Calculated properties

Task: estimate the DFT (PBEsol) result for tetragonal WNbGeSi3 (P4/mmm) (remark: without LO-TO splitting).
Answer: highest zone-center phonon frequency 412 cm⁻¹

Task: estimate the DFT (PBEsol) result for CuY3N (Pm-3m) (remark: without LO-TO splitting).
Answer: highest zone-center phonon frequency 400 cm⁻¹

Q: What does DFT (r2SCAN) give for tetragonal La3Ge (I4/mmm) (on the lattice of La3Sn)?
A: The density of states within about 0.2 eV of the Fermi level is 1.251 states/eV per atom, the mean Fermi velocity is 3.704 10⁵ m/s, the Drude plasma energy (mean over directions) is 4.308 eV, the Drude plasma energy (in the basal plane) is 4.523 eV, the resistivity times mean free path, ρλ (mean over directions) is 11.71 10⁻¹⁶ Ω m² and the resistivity times mean free path, ρλ (in the basal plane) is 10.44 10⁻¹⁶ Ω m².

Task: estimate the vdW-DF2 result for rhombohedral HgHfO3 (R-3c).
Answer: calculated band gap 1.3 eV

Task: estimate the B1WC result for trigonal InGaAlN3 (P3m1) (-3% biaxial strain in the (11-20) plane).
Answer: calculated smallest direct gap 2.015 eV

Task: estimate the DFT (r2SCAN) result for monoclinic ZnAl3 (C2/m).
Answer: resistivity at 300 K 4 μΩ cm

Q: What does r2SCAN+rVV10 give for HfTiS3Se (Cm)?
A: The calculated band gap is 0.2 eV.

Task: estimate the PET-OMAD-S (machine-learned potential) result for rhombohedral ordered CdS0.25Te0.75 (R3m) (remark: without LO-TO splitting).
Answer: highest zone-center phonon frequency 263 cm⁻¹

Q: What does TASK give for monoclinic MoW2N3 (Cm)?
A: The density of states within about 0.2 eV of the Fermi level is 0.479 states/eV per atom.

Q: What does PET-MAD-S 1.6 (machine-learned potential) give for NbMo5PtAg (Pmm2)?
A: The volume is 16 Å³ per atom.

Task: estimate the DFT (PBEsol) result for tetragonal AlB2P2As (I-4m2) (remark: doubtful).
Answer: mean electronic relative permittivity 10.41 and long-wavelength refractive index (mean over directions) 3.227

Q: What does HISS give for monoclinic Cu2HgSiSTe2Se (Cm) (+2.4% shear strain between [001] and [010])?
A: The calculated band gap is 1.3 eV.

Q: What does DFT (r2SCAN) give for YPt3P (P4mm)?
A: The density of states within about 0.2 eV of the Fermi level is 0.434 states/eV per atom.

Task: estimate the r2SCAN+D3(BJ) result for monoclinic ScSBr (C2/m).
Answer: formation energy -2.1 eV per atom

Task: estimate the rev-vdW-DF2 result for ScZrN (P-6m2).
Answer: formation energy -1.4 eV per atom

Q: What does DFT (PBEsol) give for rhombohedral HgTiO3 (R-3)?
A: The calculated band gap is 1.6 eV.